pristine Mo(110) compared with an amorphous Si$_{3}$N$_{4}$ surface carrying 4.3 NH$_{2}$ and 4.3 NH groups per nm², initial uptake of bis(tert-butylimido)bis(dimethylamido)molybdenum after the inhibitor acetylacetone (enol) (100 Pa; a full layer wherever it stays), precursor pressure of 10 Pa by transition-state theory on rev-vdW-DF2//r²SCAN+rVV10 (no better than guessing on published processes) (remark: this method missed its lab check on sticking probabilities; first steps on ideal surfaces, not a film's selectivity; one patch of a glass that a learned potential made; the slab has a lower form; this approach missed its lab check on selectivity; uptake on Mo(110) may be too low) → log10 of the uptake rate ratio of Mo(110) to Si$_{3}$N$_{4}$ at 150 °C -50.7, log10 of the uptake rate ratio of Mo(110) to Si$_{3}$N$_{4}$ at 250 °C -41.3, log10 of the uptake rate ratio of Mo(110) to Si$_{3}$N$_{4}$ at 350 °C -34.8